DFT results

monoclinic HfO2, W substituting for Hf paired with Si substituting for Hf, charge -1, spin 1/2, about C1 symmetry, nucleus: Si with 3 O at 1.67 to 1.70 Å, part of the defect, 4.2 Å from the atom with the most spin | r2SCAN on HSE06 geometries (remark: may be spin-contaminated) | net spin on the atom (in its Voronoi cell) -0.600 electrons
4H-SiC (P6_3mc), Mo substituting for Si, 4H polytype, charge 0, spin 1, on the quasi-cubic site of Si, about C3v symmetry, nucleus: Si with 4 C at 1.86 to 1.89 Å, 3.12 Å from the atom with the most spin, mean of 9 alike | PBEsol on HSE06 geometries | net spin on the atom (in its Voronoi cell) 0.021 electrons
hexagonal La2O3 (P-3m1), O vacancy defect paired with Y substituting for La, charge +1, spin 1/2, on the O site with 6 La at a mean 2.73 Å, about Cs symmetry, nucleus: La with 7 O at 2.35 to 2.75 Å, 3.82 Å from the atom with the most spin | r2SCAN on HSE06 geometries | net spin on the atom (in its Voronoi cell) 0.001 electrons
Si, Ge at a substitutional site paired with Au at a substitutional site, charge +1, spin 1, about Cs symmetry, nucleus: Si with 4 Si at 2.35 to 2.36 Å, 5.95 Å from the atom with the most spin, mean of 2 alike | r2SCAN on HSE06 geometries (remark: the ground state is unsure) | net spin on the atom (in its Voronoi cell) 0.035 electrons
GaP, As substituting for Ga, charge -1, spin 1/2, about C3v symmetry, nucleus: Ga with 4 P at 2.35 to 2.36 Å, 6.97 Å from the atom with the most spin, mean of 3 alike | HSE06 | net spin on the atom (in its Voronoi cell) 0.005 electrons | net s spin on the atom (in its PAW sphere) 0.002 electrons | net p spin on the atom (in its PAW sphere) 0.003 electrons
GaAs, interstitial Fe atom, charge +2, spin 2, about C3v symmetry, nucleus: Ga with 4 As at 2.44 to 2.51 Å, 5.12 Å from the atom with the most spin | DD-PBE0 on HSE06 geometries | net spin on the atom (in its Voronoi cell) -0.005 electrons
GaN, Zn substituting for Ga paired with Zn substituting for Ga, charge 0, spin 1, about Cs symmetry, nucleus: Ga with 4 N at 1.93 to 1.95 Å, 1.93 Å from the atom with the most spin | DD-PBE0 on HSE06 geometries (remark: probably depends on the cell's size) | net spin on the atom (in its Voronoi cell) -0.005 electrons
AlN, Zn substituting for Al paired with Si substituting for Al, charge +1, spin 1/2, about C1 symmetry, nucleus: Si with 4 N at 1.74 to 1.79 Å, part of the defect, 3.76 Å from the atom with the most spin | HSE06 | net spin on the atom (in its Voronoi cell) 0.000 electrons
Ge, Nb at a substitutional site, at the measured lattice, charge -1, spin 1, about Td symmetry, nucleus: Ge with 3 Ge at 2.44 Å and 1 Nb at 2.53 Å, 2.53 Å from the atom with the most spin, mean of 4 alike | r2SCAN on HSE06 geometries (remark: a mean over unlike nuclei or directions) | net spin on the atom (in its Voronoi cell) 0.032 electrons
HfZrO4 (Pc), Y on Zr's site, polar orthorhombic phase, Hf and Zr in alternate (001) planes, charge 0, spin 1/2, about C1 symmetry, nucleus: Hf with 7 O at 2.05 to 2.21 Å, 2.16 Å from the atom with the most spin | r2SCAN on HSE06 geometries (remark: a lower, rearranged state exists) | net spin on the atom (in its Voronoi cell) -0.016 electrons
α-quartz SiO2, Hg substituting for Si, charge -1, spin 1/2, about C2 symmetry, nucleus: Hg with 4 O at 1.98 to 2.20 Å, part of the defect and with the most spin | PBEsol on HSE06 geometries | net spin on the atom (in its Voronoi cell) 0.223 electrons
monoclinic ZrO2 (P2_1/c), Ta substituting for Zr paired with Ga substituting for Zr, charge -1, spin 1/2, about C1 symmetry, nucleus: Zr with 7 O at 2.06 to 2.33 Å, 3.27 Å from the atom with the most spin | r2SCAN on HSE06 geometries | net spin on the atom (in its Voronoi cell) 0.071 electrons
rutile SnO2 (P42/mnm), Al on Sn's site next to Al on Sn's site, charge -1, spin 1/2, about Cs symmetry, nucleus: Sn with 6 O at 2.05 to 2.10 Å, 4.69 Å from the atom with the most spin, mean of 2 alike | HSE06 | net spin on the atom (in its Voronoi cell) 0.000 electrons | net d spin on the atom (in its PAW sphere) 0.001 electrons
β-Si3N4 (P63/m), Se on N's site, charge -2, spin 1/2, on the N site with 3 Si at a mean 1.74 Å, about C1 symmetry, nucleus: Si with 3 N at 1.79 to 1.86 Å, 1 Se at 2.36 Å and 1 Si at 2.45 Å, 2.99 Å from the atom with the most spin | HSE06 (remark: this charge is never the stable one) | net spin on the atom (in its Voronoi cell) 0.103 electrons | net s spin on the atom (in its PAW sphere) 0.014 electrons | net p spin on the atom (in its PAW sphere) 0.023 electrons | net d spin on the atom (in its PAW sphere) 0.012 electrons
cubic Y2O3 (Ia-3), Y vacancy defect paired with F substituting for O, charge -1, spin 1/2, on the Y site with 6 O at a mean 2.28 Å, about C1 symmetry, nucleus: Y with 6 O at 2.21 to 2.37 Å, 2.28 Å from the atom with the most spin | HSE06 (remark: this charge is never the stable one) | net spin on the atom (in its Voronoi cell) -0.009 electrons | net s spin on the atom (in its PAW sphere) -0.002 electrons | net p spin on the atom (in its PAW sphere) -0.005 electrons | net d spin on the atom (in its PAW sphere) -0.011 electrons | net f spin on the atom (in its PAW sphere) 0.001 electrons
zinc blende Si0.5Ge0.5, Pd substituting for Si, an ordered alloy, charge -1, spin 1/2, about C1 symmetry, nucleus: Ge with 4 Si at 2.40 Å, 5.96 Å from the atom with the most spin | HSE06 (remark: not the lowest state that a search found; the ground state is unsure; sensitive to the k-mesh) | net spin on the atom (in its Voronoi cell) 0.028 electrons | net s spin on the atom (in its PAW sphere) 0.004 electrons | net p spin on the atom (in its PAW sphere) 0.013 electrons | net d spin on the atom (in its PAW sphere) 0.001 electrons
HfSiO4 (I41/amd), P on Si's site next to a vacancy of Hf, charge 0, spin 1/2, about C1 symmetry, nucleus: Hf with 8 O at 1.97 to 2.36 Å, 2.36 Å from the atom with the most spin | DD-PBE0 on HSE06 geometries (remark: this charge is never the stable one) | net spin on the atom (in its Voronoi cell) -0.008 electrons